1. In4NPAs2 in P3m1, -1.5% biaxial strain in the (10-10) plane: LDA N(E) within ~0.2 eV of EF 0.089 states/eV per atom
2. lanthanum yttrium oxide (La₂YO₃) in #164, +2.4% biaxial strain in the (0001) plane: MACE-MPA-0 (machine-learned potential) (remark: without LO-TO splitting) highest phonon wavenumber at q = 0 (without LO–TO splitting) 318 cm-1
3. rhombohedral As₂Te₃, +0.8% biaxial strain in the (0001) plane: LDA strain energy per atom 0.903 meV per atom, mean in-plane normal stress in the tension-positive convention 0.694 GPa
4. intermetallic MgCuAl in #74: optB88-vdW volume 15.8 A^3/atom
5. ordered Cd₀.₂₅Zn₀.₇₅Se₀.₂₅S₀.₇₅ in #38: PBEsol mh* (harmonic average over directions) 0.325 m₀, Hill shear modulus 26.93 GPa, polycrystalline Young's modulus (Hill) 71.46 GPa, maximum zone-centre vibrational frequency of the computational cell 310.8 cm-1, Poisson's ratio (Voigt–Reuss–Hill average) 0.327, longitudinal sound speed in the polycrystalline material 4.712 km s⁻¹
6. intermetallic V₂Ni₃ in #139: PBEsol volume 11.2 A^3/atom
7. intermetallic Ca₄Fe in #221, on the lattice of Ca4Pt: r²SCAN N(E) within ~0.2 eV of EF 0.646 states/eV per atom, spin polarization P close to the Fermi level -13.55 %, largest atomic spin magnetic moment 2.805 μ_B
8. Hf4Ir4BiSb3 in P-43m: HSE06 volume 21.0 A^3/atom
9. intermetallic Ti₄Mn in #87: AM05 N(E) within ~0.2 eV of EF 1.228 states/eV per atom
10. BiIn₂Pt₄Ti₄Sb in #82, +3% uniaxial strain along [110]: PBEsol strain energy per atom 8.083 meV per atom, uniaxial normal stress (compression negative) 4.431 GPa
11. intermetallic Cd₃Pt₄Li in #139, on the lattice of Cd3Pt4In: PBEsol N(E) within ~0.2 eV of EF 0.313 states/eV per atom
12. sodium iridium sulfide (NaIrS₂) in #166: PBEsol me* 0.35 m₀
13. InGa2Al2As5 in I-4m2, +3% uniaxial strain along [110]: r²SCAN computed smallest direct gap 0.945 eV
14. AgHg2LuSe2S2 in Cm: PET-MAD-S 1.6 (machine-learned potential) lowest Γ-point phonon frequency excluding acoustic modes (imaginary reported as negative) 11.00 cm-1
15. hafnium nickel silicide (HfNi₂Si₂) in #139: r²SCAN room-temperature resistivity 12.1 μΩ·cm
16. ordered AlAs₀.₈Sb₀.₂ in #44: LDA volume 23.6 A^3/atom
17. Mg₂GeO₄ in #227: r²SCAN unit cell dimension a 8.248 Å, mass density 4.386 g/cm³, nearest-neighbor distance averaged over all atoms 1.863 Å [observed: a = 8.248 Å (spinel), density = 4.38 g/cm³ (spinel)]
18. ScRh2Cu in P4/mmm: LDA computed band gap 0.00 eV
19. intermetallic Ag₃Al₅ in #38: HSE06 computed band gap 0.00 eV
20. AlAsSiSe in #156: SCAN+rVV10 me* 0.48 m₀
21. Ba4N2HCl in R-3m: HSE06 volume 25.8 A^3/atom
22. hafnium aluminum carbide (Hf₂AlC) in #12: HSE06 computed band gap 0.00 eV
23. lanthanum nickel zinc carbide (La₂NiZnC) in #123: PET-OMat-S (machine-learned potential) lowest Γ-point phonon frequency excluding acoustic modes (imaginary reported as negative) 58.15 cm-1
24. Sn5C4Si3 in P3m1: r²SCAN N(E) within ~0.4 eV of EF 0.253 states/eV per atom